Within HSE, SrLa2Te2F4 (space group I4/mmm) is found to have a calculated smallest direct gap of 1.359 eV.

MnP-type NiSi (space group Pnma) (+4.5% biaxial strain in the (001) plane) was studied in DFT-LDA, where its density of states within about 0.2 eV of the Fermi level equals 0.252 states/eV per atom, its energy relative to the unstrained cell equals 41.47 meV/atom and its mean in-plane stress, positive in tension equals 11.41 GPa.

Within MACE-MPA-0 (machine-learned potential), gamma-FeSi₂ (remark: without LO-TO splitting) is found to have a highest zone-center phonon frequency of 276 cm-1.

Mg2CuGaSe4 (space group I-42m) was studied in r²SCAN, where its elastic constant C33 equals 79.86 GPa, its elastic constant C44 equals 29.54 GPa, its Poisson's ratio (Hill average) equals 0.328, its longitudinal speed of sound in a polycrystal equals 4.507 km/s, its transverse speed of sound in a polycrystal equals 2.283 km/s and its elastic Debye temperature equals 264.2 K.

tetragonal lithium potassium palladium hydride LiKPdH₂ (space group I4mm, tetragonal) was studied in PET-OMAD-S (machine-learned potential), where its shear modulus (Hill average) equals 7.46 GPa, its Young's modulus (Hill average) equals 20.31 GPa, its elastic constant C11 equals 35.74 GPa, its elastic constant C12 equals 20.38 GPa, its elastic constant C13 equals 9.81 GPa and its elastic constant C33 equals 74.29 GPa.

Within SevenNet-0 (machine-learned potential), rhombohedral Sr₃Ca₃SiS₈ (space group R3̄m, rhombohedral) (remark: without LO-TO splitting) is found to have a highest zone-center phonon frequency of 299 cm-1.

Within r²SCAN, orthorhombic intermetallic TiAg (space group Pmma, orthorhombic) (biaxially strained by +1.2% in the (010) plane) is found to have a calculated band gap of 0.0 eV.

ZnCd4S3Te2 (space group P1) was studied in r²SCAN (remark: doubtful), where its mean electronic relative permittivity equals 6.517 and its long-wavelength refractive index (mean over directions) equals 2.553.